Calculated properties

monoclinic Ti₂WCo₃AlGe₂ (Pm) was studied in HSE06 hybrid DFT (remark: doubtful: it includes the strain energy of another functional's geometry), where its alloy formation enthalpy from the Amm2 parent compounds Ti₂WCo₃Ge₃ and Ti₂WCo₃Al₃ equals -15.55 meV/atom.